First-principles data

PBE+D3 run on Bi3Sb in Fm-3m, No. 225 (remark: doubtful: it includes the strain energy of another functional's geometry) finished: energy of mixing from Sb and Bi in the Im-3m structure = 3.171 meV/atom
rev-vdW-DF2 run on Sc2Ge2Te5 in P-3m1, I substituting for Te (next to 3 Sc), 1 in 20 finished: lattice constant a = 4.159 Å, lattice constant c = 17.14 Å, mean distance from the doped site to its 3 nearest neighbours = 2.964 Å, change in volume per atom = -0.003 %
DFT-PBEsol run on (111) L12 Fe3Ni surface, 6.0 Å film (remark: doubtful) finished: magnetic moment = 2.15 μB/atom
rev-vdW-DF2 run on 2H-MoTe2 in P63/mmc, Sb substituting for Te, 1 in 16 finished: substitution energy = 1.10 eV
DFT-HSE06 run on Sc4AlInN6 in Pm, No. 6 (remark: doubtful: it includes the strain energy of another functional's geometry) finished: energy of mixing from Sc2InN3 and Sc2AlN3 in the P21/m structure = 27.46 meV/atom
r²SCAN+rVV10 run on ScGeBiTe4 in R3m, No. 160 finished: formation energy = -0.60 eV/atom
DFT-PBEsol run on LaPt2GeSi in P4/nmm, No. 129 finished: density of states within about 0.2 eV of the Fermi level = 0.552 states/eV per atom
DFT-r2SCAN run on ordered Sn1.5Si1.5N4 in P-6, No. 174, In_Si, 1 in 6 (remark: doubtful) finished: net spin moment of the cell = 1 μB
rVV10 run on WSeTe in P6_3mc, No. 186 finished: lattice constant a = 3.472 Å, lattice constant c = 13.70 Å, density = 9.066 g/cm³, mean distance to the nearest neighbour = 2.646 Å, mean spacing of the layers = 6.848 Å
LDA (VWN) run on CaCdBr4 in C2/m, sheet, 1 layer finished: theoretical smallest direct gap = 3.225 eV
DFT-r2SCAN run on fcc Ir in Fm-3m finished: density of states within about 0.2 eV of the Fermi level = 0.906 states/eV per atom, mean Fermi velocity = 7.956 10⁵ m/s
vdW-DF-C09 run on Al2BN3 in Amm2, No. 38 (remark: doubtful: it includes the strain energy of another functional's geometry) finished: formation energy = -1.22 eV/atom
SevenNet-0 (machine-learned potential) run on PtNiSi in I-4m2, No. 119 finished: longitudinal speed of sound in a polycrystal = 4.485 km/s, transverse speed of sound in a polycrystal = 1.586 km/s, elastic Debye temperature = 221.4 K
DFT-r2SCAN run on orthorhombic KCNS finished: theoretical widest gap near the Fermi level = 4.516 eV, theoretical gap between filled and empty levels = 4.516 eV
DFT-PBEsol run on (100) PdNiSi2 surface in Pmn2_1, No. 31, 10.2 Å film finished: density of states within about 0.2 eV of the Fermi level = 0.381 states/eV per atom
PBE+D3 run on ordered GeAs0.5P0.5 in Cm, No. 8, 2D sheet, 1 layer (remark: doubtful) finished: electron affinity = 3.66 eV
HSE06@PBE run on CdMgTe2 in P3m1, (11-20) surface, 11.4 Å film finished: theoretical smallest direct gap = 2.680 eV
MS2 run on A15 Nb3Pb finished: density of states within about 0.4 eV of the Fermi level = 1.144 states/eV per atom
DFT-r2SCAN run on Cu6GaSn in P-6m2, No. 187 finished: density of states within about 0.4 eV of the Fermi level = 0.294 states/eV per atom
PBE+D3(BJ) run on elemental selenium in P3_121, No. 152, As_Se, 1 in 27 finished: lattice constant a = 4.036 Å, lattice constant c = 5.109 Å, mean distance from the doped site to its 2 nearest neighbours = 2.475 Å, change in volume per atom = -2.168 %
DFT-PBE run on TiTaAl4 in Amm2, No. 38, neutral V_Ta, 36-atom cell finished: density of states within about 0.4 eV of the Fermi level = 0.425 states/eV per atom
DFT-PBEsol run on CoPt2Si6 in Immm, No. 71 finished: density of states within about 0.4 eV of the Fermi level = 0.178 states/eV per atom
DFT-PBEsol run on (11-20) NiAuCu2In2 surface in P3m1, No. 156, 4.4 Å film finished: density of states within about 0.2 eV of the Fermi level = 0.453 states/eV per atom
DFT (LDA) run on (100) rutile-type iridium(IV) oxide surface, 9.1 Å film finished: work function = 6.24 eV